With B3LYP-D4/C-PCM with no outer waters, we obtain for aqueous [VF2(OH)(H2O)3]⁺ (octahedral, doublet) a shortest V–F bond length of 1.794 Å, a largest vanadium–fluorine bond distance of 1.800 Å, a V–OH distance of 1.732 Å, a shortest V–Ow bond distance of 2.028 Å and a longest V–water bond distance of 2.140 Å. With B3LYP-D4/C-PCM with no outer waters, we obtain for aqueous [VF3(H2O)3] (octahedral, triplet) a shortest V–F bond length of 1.851 Å, a largest vanadium–fluorine bond distance of 1.875 Å, a shortest V–Ow bond distance of 2.126 Å and a longest V–water bond distance of 2.185 Å. With B3LYP-D4/C-PCM with no outer waters, we obtain for aqueous [VOF5]³⁻ (octahedral, doublet) a shortest V–F bond length of 1.963 Å, a largest vanadium–fluorine bond distance of 2.061 Å and a V–O(oxido) bond length of 1.643 Å.